DFT results

r2SCAN+rVV10 predicts that an S atom (bonded to H and C, and to 2 Mo of the surface) of intact adsorbed MeSH on bare Mo(110) (coverage 0.89 per nm²) (remark: at best metastable, as a reacted form is lower) has a d(S–H) of 1.36 angstrom, a d(S–C) of 1.83 angstrom, a minimum S–Mo bond distance to the substrate of 2.43 angstrom, a max. S-Mo bond length (adsorbate-substrate) of 2.44 angstrom and a height above the topmost non-hydrogen atom of the adsorbate-free surface of 2.1 angstrom.

r2SCAN on r2SCAN+rVV10 geometries gives an I atom (no bond to the surface; accepting 3 H bonds from O) of reacted HI (split into I (with no bond to the surface) and H (on O)) on am-Al$_{2}$O$_{3}$ with a surface OH concentration of 7.2 per nm² (coverage 0.90 per nm²) (remark: one small patch, and a learned potential made the glass; the surface is metastable, as it has a lower form; other products may be lower) a ground-state Bader charge of I of -0.68 e, a Bader charge on I in the core-hole state, including the charge of the hole of 0.10 e and a ΔN$_{Bader}$ of the adsorbate (core-hole state minus ground state, overestimates charge transfer) of 0.23.

DFT (r2SCAN) predicts that a Ga atom (bonded to 5 O; 3.53 Å from the defect) at an O vacancy (charge +2; the missing O was bonded to 3 Ga; nearest metals Ga at 2.4 Å, Ga at 2.4 Å, Ga at 3.0 Å, Ga at 3.2 Å and Ga at 3.5 Å) in Ga$_{2}$O$_{3}$ with an amorphous structure (remark: not checked against measurements; a learned potential made the glass; includes a lasting rearrangement of the glass; without the cell's charged background, about 0.2 eV higher per unit of positive charge; with the core hole its sign may differ) has a Ga 1s binding energy shift in the initial-state approximation, relative to the Ga mean in the pristine film of 0.23 eV and an initial-state Ga 1s core-level shift (CLS) from the same atom's binding energy in the pristine structure of 0.08 eV.

LAK on r2SCAN geometries gives heavily doped InGaZnO$_{4}$ (R3m) in which 3.1×10²¹ tin atoms per cm³ replace 25% of the gallium atoms (crystal with Ga and Zn in separate layers, periodic array of neutral dopants, at the undoped r2SCAN lattice, no spin-orbit coupling) (remark: not checked against measurements) a doped-to-undoped band velocity ratio at the Fermi surface, corrected for supercell band folding of 0.96, an unfolded spectral weight at the Fermi wave vector k$_{F}$ of 84 %, a Sn band character at E$_{F}$ of 16 % and a projection of the pristine host band onto the atom the dopant replaces, at the Fermi surface of 4.5 %.

r2SCAN with semicore states gives an O atom (bonded to 1 In, 1 Ga and 2 Zn at 1.87 to 2.48 Å) in InGaZnO$_{4}$ in a low-density amorphous state at 5.53 g/cm³ (defect-free, quenched sample 2) (remark: such values missed their lab check; a learned potential made the glass) a nuclear quadrupole coupling constant C_Q of ¹⁷O of 3.31 MHz.

r2SCAN on HSE06 geometries predicts that C$_\text{i}$ in 3C-silicon carbide (3C polytype, charge +1, spin 1/2, about D2 symmetry, nucleus: C with 4 Si at 1.84 to 1.90 Å, 2.79 Å from the atom with the most spin, mean of 4 alike) has a spin density integrated over the atom's Voronoi cell of 0.034 electrons.

optB88-vdW//r2SCAN+rVV10 gives the reaction HfCp(NMe2)3 → C11H22HfN3* + H* (by C-H scission; HfCp(NMe2)3 = (cyclopentadienyl)tris(dimethylamido)hafnium) at a full inhibitor layer of isopropanol (bound by iPrOH → C3H7O* + ½ H2; 3.8 per nm²), less one molecule per cell, on clean (0001) facet of Ru (1.57 nm² cell) (remark: not checked against measurements; the inhibitors move aside, over an unknown barrier) a ΔE, separated reactants → adsorbed products of -1.36 eV.

ωB97M-V//ωB97X-D3(BJ) gives gaseous GeEt3Cl (name: chlorotriethylgermane) an E(cation, optimized) − E(cation, neutral geometry) of -0.82 eV.

DFT (r2SCAN) predicts that O in the fcc-Cu Σ9(111)/($\bar{1}$$\bar{1}$5)[1$\bar{1}$0] asymmetric tilt GB (one solute atom per 1.00 nm²) (remark: only its sign was checked against measurements) has a ΔW$_{sep}$ per solute atom (Rice-Wang), as-cleaved solute site, negative for embrittlement of -1.23 eV and an areal change in separation energy caused by the solute, with no solute rearrangement to other sites on the fracture surface of -0.20 J/m2.

rev-vdW-DF2//r2SCAN+rVV10 predicts that dicobalt hexacarbonyl tert-butylacetylene adsorbed on bare Ge(100), with buckled dimers (p(2×2)) (coverage 0.78 per nm², intact) (remark: the same calculation in r2SCAN+rVV10 missed its lab check; partly dissociated, with a bond stretched by over 18%) has an electronic adsorption energy ΔE$_{ads}$, exothermic negative of -1.32 eV.

DFT (LDA) predicts that a 4-layer stack of MoS2 in AbA BaB AbA BaB stacking (sites lettered from the bottom, anions in capitals) (remark: not checked against measurements) has a fixed lattice constant (a = a$_{monolayer}$) of 3.120 angstrom, a change in electrostatic potential from the bottom vacuum to the top vacuum of 0.0 mV and an out-of-plane 2D polarization (positive upward) of 0.000 pC/m.

TASK predicts that a Si dangling bond (backed by three Si, a model of the Pb1 centre) near the interface of SiO2 on Si(001) under 1.5% biaxial compression (1.0 Å into the Si from interface 1) (remark: one site in one model; one charge is only metastable; the same calculation in HSE06 failed its lab check) has a thermodynamic transition level ε(+1/0) relative to the Si valence band maximum of -0.28 eV.